First-principles data

Q: What does LAK with a full core hole on r2SCAN geometries give for an O atom (neighbours Zn at 2.01 Å (which has 4 O), In at 2.09 Å (6 O), In at 2.13 Å (6 O), In at 2.35 Å (6 O)) in amorphous indium zinc oxide with an atomic In:Zn ratio of 5:1 (pristine structure from quench run 1, 1 eV line broadening, absolute energy scale set by the measured peak of ZnO) (remark: such values missed their lab check; a learned potential made the glass)?
A: The onset of the O K-edge absorption (where the cross-section reaches 0.25 Mb) is 531.88 eV, the centroid of the O K-edge absorption (over 528 to 548 eV) is 538.08 eV, the peak energy of the O K-edge absorption (1st of 2 peaks) is 533.4 eV and the peak energy of the O K-edge absorption (2nd of 2 peaks) is 538.3 eV.

Q: What does r2SCAN with a full core hole give for an O atom (neighbours Ga at 1.90 Å (which has 4 O), Ga at 1.95 Å (4 O), Zn at 2.09 Å (4 O), In at 2.31 Å (4 O); 2.86 Å from the defect) at an O vacancy (charge +2; the missing O was bonded to 1 In and 2 Ga; nearest metals In at 2.1 Å, Ga at 2.6 Å, Ga at 2.6 Å, In at 3.3 Å and Zn at 3.4 Å) in amorphous InGaZnO4 with a low mass density of 5.53 g cm⁻³ (smeared by 1 eV, energy axis anchored to the peak position measured for ZnO) (remark: such values missed their lab check; a learned potential made the glass)?
A: The onset of the O K-edge absorption (where the cross-section reaches 0.25 Mb) is 532.78 eV, the centroid of the O K-edge absorption (over 528 to 548 eV) is 538.59 eV, the peak energy of the O K-edge absorption (1st of 3 peaks) is 534.1 eV, the peak energy of the O K-edge absorption (2nd of 3 peaks) is 536.9 eV and the peak energy of the O K-edge absorption (3rd of 3 peaks) is 543.1 eV.

Task: estimate the r2SCAN with half a core hole result for an O atom (neighbours Ga at 1.79 Å (which has 4 O), Zn at 1.99 Å (5 O), In at 2.17 Å (6 O); 3.92 Å from the defect) at an O vacancy (charge 0; the missing O was bonded to 2 In, 1 Ga and 1 Zn; nearest metals In at 1.7 Å, Ga at 1.8 Å, Zn at 2.2 Å, In at 2.4 Å and In at 3.4 Å) in In-Ga-Zn oxide (amorphous, 3:2:1 metal atomic ratio) (smeared by 1 eV, energy axis anchored to the peak position measured for ZnO) (remark: such values missed their lab check; a learned potential made the glass).
Answer: onset of the O K-edge absorption (where the cross-section reaches 0.25 Mb) 531.54 eV, centroid of the O K-edge absorption (over 528 to 548 eV) 538.69 eV, peak energy of the O K-edge absorption (1st of 3 peaks) 534.7 eV, peak energy of the O K-edge absorption (2nd of 3 peaks) 536.8 eV and peak energy of the O K-edge absorption (3rd of 3 peaks) 538.8 eV

Q: What does r2SCAN with a full core hole give for an O atom (neighbours Ga at 1.80 Å (which has 4 O), Ga at 1.86 Å (6 O), Ga at 2.33 Å (5 O); 3.69 Å from the defect) at an O vacancy (charge 0; the missing O was bonded to 3 Ga; nearest metals Ga at 1.3 Å, Ga at 1.4 Å, Ga at 3.0 Å, Ga at 3.2 Å and Ga at 3.5 Å) in amorphous gallium zinc oxide with an atomic Ga:Zn ratio of 5:1 (smeared by 1 eV, energy axis anchored to the peak position measured for ZnO) (remark: such values missed their lab check; a learned potential made the glass; includes a lasting rearrangement of the glass)?
A: The onset of the O K-edge absorption (where the cross-section reaches 0.25 Mb) is 531.99 eV, the centroid of the O K-edge absorption (over 528 to 548 eV) is 538.96 eV, the peak energy of the O K-edge absorption (1st of 2 peaks) is 534.2 eV and the peak energy of the O K-edge absorption (2nd of 2 peaks) is 541.6 eV.

Q: What does r2SCAN with half a core hole give for an O atom (neighbours Ga at 1.91 Å (which has 5 O), In at 2.06 Å (5 O), In at 2.16 Å (6 O)) in In-Ga-Zn oxide (amorphous, 1:4:1 metal atomic ratio) (pristine structure from quench run 3, 1 eV line broadening, absolute energy scale set by the measured peak of ZnO) (remark: such values missed their lab check; a learned potential made the glass)?
A: The onset of the O K-edge absorption (where the cross-section reaches 0.25 Mb) is 531.55 eV, the centroid of the O K-edge absorption (over 528 to 548 eV) is 538.74 eV, the peak energy of the O K-edge absorption (1st of 2 peaks) is 534.1 eV and the peak energy of the O K-edge absorption (2nd of 2 peaks) is 538.7 eV.

Q: What does r2SCAN with half a core hole give for an O atom (neighbours Zn at 1.96 Å (which has 4 O), Zn at 1.98 Å (4 O), Zn at 2.13 Å (4 O), In at 2.17 Å (5 O); 2.84 Å from the defect) at an O vacancy (charge 0; the missing O was bonded to 4 Zn; nearest metals Zn at 1.7 Å, Zn at 1.9 Å, Zn at 2.1 Å, Zn at 2.8 Å and Zn at 2.9 Å) in amorphous indium zinc oxide with an atomic In:Zn ratio of 1:5 (smeared by 1 eV, energy axis anchored to the peak position measured for ZnO) (remark: such values missed their lab check; a learned potential made the glass; it may ionize in a larger cell)?
A: The onset of the O K-edge absorption (where the cross-section reaches 0.25 Mb) is 531.48 eV, the centroid of the O K-edge absorption (over 528 to 548 eV) is 538.40 eV, the peak energy of the O K-edge absorption (1st of 5 peaks) is 532.8 eV, the peak energy of the O K-edge absorption (2nd of 5 peaks) is 534.5 eV, the peak energy of the O K-edge absorption (3rd of 5 peaks) is 537.7 eV and the peak energy of the O K-edge absorption (4th of 5 peaks) is 542.6 eV.

Q: What does r2SCAN with half a core hole give for an O atom (neighbours Ga at 1.90 Å (which has 4 O), Zn at 2.06 Å (4 O), In at 2.10 Å (4 O), In at 2.29 Å (5 O); 2.2 Å from the defect) at an O vacancy (charge +2; the missing O was bonded to 2 In, 1 Ga and 1 Zn; nearest metals In at 2.1 Å, Zn at 2.3 Å, Ga at 2.5 Å, In at 2.7 Å and In at 3.4 Å) in amorphous In-Ga-Zn oxide (In:Ga:Zn = 4:2:3) (1 eV broadening, energy scale calibrated to ZnO's measured peak) (remark: such values missed their lab check; a learned potential made the glass)?
A: The onset of the O K-edge absorption (where the cross-section reaches 0.25 Mb) is 531.85 eV, the centroid of the O K-edge absorption (over 528 to 548 eV) is 538.69 eV, the peak energy of the O K-edge absorption (1st of 4 peaks) is 534.5 eV, the peak energy of the O K-edge absorption (2nd of 4 peaks) is 536.5 eV, the peak energy of the O K-edge absorption (3rd of 4 peaks) is 539.1 eV and the peak energy of the O K-edge absorption (4th of 4 peaks) is 542.4 eV.

Task: estimate the r2SCAN with a full core hole result for an O atom (neighbours Zn at 1.95 Å (which has 4 O), In at 2.07 Å (5 O), In at 2.13 Å (5 O); 3.56 Å from the defect) at an O vacancy (charge 0; the missing O was bonded to 1 In and 3 Zn; nearest metals In at 1.5 Å, Zn at 1.9 Å, Zn at 2.2 Å, Zn at 2.9 Å and Zn at 3.3 Å) in amorphous indium zinc oxide with an atomic In:Zn ratio of 1:1 (smeared by 1 eV, energy axis anchored to the peak position measured for ZnO) (remark: such values missed their lab check; a learned potential made the glass).
Answer: onset of the O K-edge absorption (where the cross-section reaches 0.25 Mb) 531.04 eV, centroid of the O K-edge absorption (over 528 to 548 eV) 538.49 eV, peak energy of the O K-edge absorption (1st of 3 peaks) 533.2 eV, peak energy of the O K-edge absorption (2nd of 3 peaks) 536.7 eV and peak energy of the O K-edge absorption (3rd of 3 peaks) 545.3 eV

Q: What does r2SCAN with half a core hole give for an O atom (neighbours Ga at 1.84 Å (which has 4 O), Ga at 1.87 Å (5 O), In at 2.39 Å (6 O)) in amorphous In-Ga oxide (In:Ga = 1:5) (defect-free, quenched sample 2, 1 eV broadening, energy scale calibrated to ZnO's measured peak) (remark: such values missed their lab check; a learned potential made the glass)?
A: The onset of the O K-edge absorption (where the cross-section reaches 0.25 Mb) is 532.31 eV, the centroid of the O K-edge absorption (over 528 to 548 eV) is 538.75 eV, the peak energy of the O K-edge absorption (1st of 2 peaks) is 534.4 eV and the peak energy of the O K-edge absorption (2nd of 2 peaks) is 537.8 eV.

Q: What does r2SCAN with a full core hole give for an O atom (neighbours Ga at 1.92 Å (which has 5 O), In at 2.13 Å (6 O), In at 2.19 Å (6 O), Zn at 2.36 Å (5 O)) in In-Ga-Zn oxide (amorphous, 2:3:1 metal atomic ratio) (sample from quench run 5, no defects, structurally rearranged to lower energy, line broadening of 1 eV, absolute energy scale set by the measured peak of ZnO) (remark: such values missed their lab check; a learned potential made the glass)?
A: The onset of the O K-edge absorption (where the cross-section reaches 0.25 Mb) is 531.61 eV, the centroid of the O K-edge absorption (over 528 to 548 eV) is 538.44 eV, the peak energy of the O K-edge absorption (1st of 4 peaks) is 533.5 eV, the peak energy of the O K-edge absorption (2nd of 4 peaks) is 538.4 eV, the peak energy of the O K-edge absorption (3rd of 4 peaks) is 540.6 eV and the peak energy of the O K-edge absorption (4th of 4 peaks) is 545.8 eV.

Task: estimate the r2SCAN with a full core hole result for an O atom (neighbours Zn at 1.96 Å (which has 4 O), Zn at 2.09 Å (4 O), Zn at 2.10 Å (4 O), In at 2.21 Å (5 O); 3.03 Å from the defect) at an O vacancy (charge +2; the missing O was bonded to 4 Zn; nearest metals Zn at 2.0 Å, Zn at 2.4 Å, Zn at 2.8 Å, Zn at 2.8 Å and Zn at 3.1 Å) in amorphous indium zinc oxide with an atomic In:Zn ratio of 1:2 (smeared by 1 eV, energy axis anchored to the peak position measured for ZnO) (remark: such values missed their lab check; a learned potential made the glass; includes a lasting rearrangement of the glass).
Answer: onset of the O K-edge absorption (where the cross-section reaches 0.25 Mb) 531.60 eV, centroid of the O K-edge absorption (over 528 to 548 eV) 538.26 eV, peak energy of the O K-edge absorption (1st of 4 peaks) 533.6 eV, peak energy of the O K-edge absorption (2nd of 4 peaks) 537.1 eV, peak energy of the O K-edge absorption (3rd of 4 peaks) 542.7 eV and peak energy of the O K-edge absorption (4th of 4 peaks) 545.1 eV

Q: What does LAK with a full core hole on r2SCAN geometries give for an O atom (neighbours Ga at 1.79 Å (which has 4 O), Ga at 1.83 Å (4 O), Zn at 1.96 Å (4 O)) in amorphous gallium zinc oxide with an atomic Ga:Zn ratio of 2:1 (pristine structure from quench run 4, 1 eV line broadening, absolute energy scale set by the measured peak of ZnO) (remark: such values missed their lab check; a learned potential made the glass)?
A: The onset of the O K-edge absorption (where the cross-section reaches 0.25 Mb) is 532.86 eV, the centroid of the O K-edge absorption (over 528 to 548 eV) is 538.83 eV, the peak energy of the O K-edge absorption (1st of 2 peaks) is 536.4 eV and the peak energy of the O K-edge absorption (2nd of 2 peaks) is 541.8 eV.

Task: estimate the LAK with a full core hole on r2SCAN geometries result for an O atom (of a hydroxyl; neighbours In at 2.10 Å (which has 6 O), In at 2.20 Å (5 O), In at 2.32 Å (6 O); H at 0.973 Å; 0.97 Å from the defect) at interstitial H (charge +1; as a hydroxyl; nearest metals Zn at 2.3 Å, In at 2.5 Å, In at 2.5 Å, In at 2.7 Å and In at 2.8 Å) in amorphous indium zinc oxide with an atomic In:Zn ratio of 1:3 (smeared by 1 eV, energy axis anchored to the peak position measured for ZnO) (remark: such values missed their lab check; a learned potential made the glass).
Answer: onset of the O K-edge absorption (where the cross-section reaches 0.25 Mb) 533.67 eV, centroid of the O K-edge absorption (over 528 to 548 eV) 539.48 eV, peak energy of the O K-edge absorption (1st of 2 peaks) 535.4 eV and peak energy of the O K-edge absorption (2nd of 2 peaks) 540.8 eV

Task: estimate the LAK with a full core hole on r2SCAN geometries result for an O atom (neighbours Zn at 1.93 Å (which has 4 O), Zn at 2.01 Å (3 O), Ga at 2.02 Å (4 O), Zn at 2.02 Å (4 O); 2.64 Å from the defect) at an O vacancy (charge 0; the missing O was bonded to 2 In, 1 Ga and 1 Zn; nearest metals In at 1.7 Å, Zn at 1.9 Å, Ga at 2.1 Å, In at 2.7 Å and Zn at 3.7 Å) in In-Ga-Zn oxide (amorphous, 2:1:3 metal atomic ratio) (smeared by 1 eV, energy axis anchored to the peak position measured for ZnO) (remark: such values missed their lab check; a learned potential made the glass).
Answer: onset of the O K-edge absorption (where the cross-section reaches 0.25 Mb) 531.39 eV, centroid of the O K-edge absorption (over 528 to 548 eV) 538.77 eV, peak energy of the O K-edge absorption (1st of 2 peaks) 535.2 eV and peak energy of the O K-edge absorption (2nd of 2 peaks) 540.8 eV

Q: What does LAK with a full core hole on r2SCAN geometries give for an O atom (neighbours In at 2.11 Å (which has 5 O), In at 2.19 Å (6 O), In at 2.31 Å (6 O), In at 2.34 Å (6 O), In at 2.62 Å (6 O); 2.44 Å from the defect) at an O vacancy (charge +2; the missing O was bonded to 3 In; nearest metals In at 2.2 Å, In at 2.3 Å, In at 2.4 Å, In at 3.1 Å and In at 3.2 Å) in amorphous In2O3 (1 eV broadening, energy scale calibrated to ZnO's measured peak) (remark: such values missed their lab check; a learned potential made the glass)?
A: The onset of the O K-edge absorption (where the cross-section reaches 0.25 Mb) is 531.60 eV, the centroid of the O K-edge absorption (over 528 to 548 eV) is 538.00 eV, the peak energy of the O K-edge absorption (1st of 2 peaks) is 533.6 eV and the peak energy of the O K-edge absorption (2nd of 2 peaks) is 538.7 eV.

Q: What does r2SCAN with a full core hole give for an O atom (neighbours In at 2.09 Å (which has 6 O), In at 2.12 Å (6 O), In at 2.16 Å (6 O)) in amorphous indium gallium oxide with an atomic In:Ga ratio of 2:1 (pristine structure from quench run 3, 1 eV line broadening, absolute energy scale set by the measured peak of ZnO) (remark: such values missed their lab check; a learned potential made the glass)?
A: The onset of the O K-edge absorption (where the cross-section reaches 0.25 Mb) is 531.23 eV, the centroid of the O K-edge absorption (over 528 to 548 eV) is 538.30 eV, the peak energy of the O K-edge absorption (1st of 3 peaks) is 533.0 eV, the peak energy of the O K-edge absorption (2nd of 3 peaks) is 537.2 eV and the peak energy of the O K-edge absorption (3rd of 3 peaks) is 539.1 eV.

Task: estimate the r2SCAN with half a core hole result for the mean spectrum of 64 random O atoms in In-Ga-Zn oxide (amorphous, 2:2:1 metal atomic ratio) (no defects, spectrum broadened by 1 eV and calibrated in energy to the experimental ZnO peak) (remark: such values missed their lab check; a learned potential made the glass).
Answer: onset of the O K-edge absorption (where the cross-section reaches 0.25 Mb) 531.84 eV, centroid of the O K-edge absorption (over 528 to 548 eV) 538.77 eV, peak energy of the O K-edge absorption (1st of 2 peaks) 534.5 eV and peak energy of the O K-edge absorption (2nd of 2 peaks) 538.2 eV

Task: estimate the r2SCAN with half a core hole result for an O atom (of a hydroxyl; neighbours Zn at 1.92 Å (which has 4 O), Zn at 2.07 Å (4 O), Zn at 2.09 Å (4 O); H at 0.997 Å; 1.0 Å from the defect) at interstitial H (charge +1; as a hydroxyl; nearest metals Zn at 2.3 Å, Zn at 2.4 Å, Zn at 2.5 Å, Zn at 2.7 Å and Zn at 3.0 Å) in amorphous gallium zinc oxide with an atomic Ga:Zn ratio of 1:5 (smeared by 1 eV, energy axis anchored to the peak position measured for ZnO) (remark: such values missed their lab check; a learned potential made the glass).
Answer: onset of the O K-edge absorption (where the cross-section reaches 0.25 Mb) 533.97 eV, centroid of the O K-edge absorption (over 528 to 548 eV) 540.36 eV and peak energy of the O K-edge absorption (the only peak) 540.5 eV

Q: What does LAK with a full core hole on r2SCAN geometries give for an O atom (neighbours Zn at 1.96 Å (which has 4 O), Zn at 1.98 Å (4 O), Zn at 2.01 Å (5 O), In at 2.13 Å (5 O)) in In-Ga-Zn oxide (amorphous, 5:1:6 metal atomic ratio) (pristine structure from quench run 6, 1 eV line broadening, absolute energy scale set by the measured peak of ZnO) (remark: such values missed their lab check; a learned potential made the glass)?
A: The onset of the O K-edge absorption (where the cross-section reaches 0.25 Mb) is 532.03 eV, the centroid of the O K-edge absorption (over 528 to 548 eV) is 538.42 eV, the peak energy of the O K-edge absorption (1st of 2 peaks) is 534.5 eV and the peak energy of the O K-edge absorption (2nd of 2 peaks) is 537.2 eV.

Q: What does r2SCAN with half a core hole give for an O atom (neighbours In at 2.06 Å (which has 5 O), In at 2.14 Å (5 O), In at 2.36 Å (6 O), In at 2.42 Å (6 O); 3.62 Å from the defect) at an O vacancy (charge +2; the missing O was bonded to 4 In; nearest metals In at 2.1 Å, In at 2.2 Å, In at 2.4 Å, In at 2.6 Å and In at 3.5 Å) in amorphous indium gallium oxide with an atomic In:Ga ratio of 3:1 (smeared by 1 eV, energy axis anchored to the peak position measured for ZnO) (remark: such values missed their lab check; a learned potential made the glass; the structure isn't a minimum in HSE06)?
A: The onset of the O K-edge absorption (where the cross-section reaches 0.25 Mb) is 531.35 eV, the centroid of the O K-edge absorption (over 528 to 548 eV) is 538.18 eV, the peak energy of the O K-edge absorption (1st of 4 peaks) is 533.2 eV, the peak energy of the O K-edge absorption (2nd of 4 peaks) is 535.7 eV, the peak energy of the O K-edge absorption (3rd of 4 peaks) is 538.7 eV and the peak energy of the O K-edge absorption (4th of 4 peaks) is 545.2 eV.

Task: estimate the r2SCAN with half a core hole result for an O atom (of a hydroxyl; neighbours Ga at 1.88 Å (which has 4 O), Zn at 1.98 Å (4 O); H at 1.037 Å; 1.04 Å from the defect) at interstitial H (charge +1; as a hydroxyl; nearest metals Ga at 2.3 Å, Zn at 2.4 Å, Ga at 2.4 Å, Ga at 2.6 Å and Zn at 2.7 Å) in amorphous gallium zinc oxide with an atomic Ga:Zn ratio of 1:2 (smeared by 1 eV, energy axis anchored to the peak position measured for ZnO) (remark: such values missed their lab check; a learned potential made the glass).
Answer: onset of the O K-edge absorption (where the cross-section reaches 0.25 Mb) 533.68 eV, centroid of the O K-edge absorption (over 528 to 548 eV) 540.37 eV, peak energy of the O K-edge absorption (1st of 2 peaks) 536.0 eV and peak energy of the O K-edge absorption (2nd of 2 peaks) 541.7 eV

Q: What does r2SCAN with half a core hole give for an O atom (neighbours Ga at 1.83 Å (which has 4 O), Zn at 1.85 Å (3 O), Zn at 2.01 Å (4 O); 2.59 Å from the defect) at an O vacancy (charge 0; the missing O was bonded to 2 Ga and 1 Zn; nearest metals Ga at 1.5 Å, Ga at 1.6 Å, Zn at 2.4 Å, Ga at 3.3 Å and Zn at 3.5 Å) in amorphous In-Ga-Zn oxide (In:Ga:Zn = 1:3:6) (1 eV broadening, energy scale calibrated to ZnO's measured peak) (remark: such values missed their lab check; a learned potential made the glass)?
A: The onset of the O K-edge absorption (where the cross-section reaches 0.25 Mb) is 531.81 eV, the centroid of the O K-edge absorption (over 528 to 548 eV) is 539.06 eV, the peak energy of the O K-edge absorption (1st of 3 peaks) is 535.2 eV, the peak energy of the O K-edge absorption (2nd of 3 peaks) is 537.6 eV and the peak energy of the O K-edge absorption (3rd of 3 peaks) is 543.5 eV.

Task: estimate the r2SCAN with half a core hole result for an O atom (neighbours Ga at 1.83 Å (which has 4 O), Ga at 1.89 Å (5 O), Ga at 2.01 Å (6 O)) in amorphous Ga2O3 (defect-free, quenched sample 6, 1 eV broadening, energy scale calibrated to ZnO's measured peak) (remark: such values missed their lab check; a learned potential made the glass).
Answer: onset of the O K-edge absorption (where the cross-section reaches 0.25 Mb) 533.04 eV, centroid of the O K-edge absorption (over 528 to 548 eV) 539.41 eV, peak energy of the O K-edge absorption (1st of 3 peaks) 536.3 eV, peak energy of the O K-edge absorption (2nd of 3 peaks) 538.0 eV and peak energy of the O K-edge absorption (3rd of 3 peaks) 539.9 eV

Task: estimate the r2SCAN with a full core hole result for an O atom (neighbours Ga at 1.82 Å (which has 4 O), Zn at 1.94 Å (4 O), Zn at 2.10 Å (5 O)) in In-Ga-Zn oxide (amorphous, 5:1:3 metal atomic ratio) (pristine structure from quench run 5, 1 eV line broadening, absolute energy scale set by the measured peak of ZnO) (remark: such values missed their lab check; a learned potential made the glass).
Answer: onset of the O K-edge absorption (where the cross-section reaches 0.25 Mb) 531.66 eV, centroid of the O K-edge absorption (over 528 to 548 eV) 538.27 eV, peak energy of the O K-edge absorption (1st of 2 peaks) 535.0 eV and peak energy of the O K-edge absorption (2nd of 2 peaks) 537.5 eV